Formula  Symmetry  Method  Cell volume per atom [Å³/atom]
KScTi2O6  Amm2  PBEsol  11.7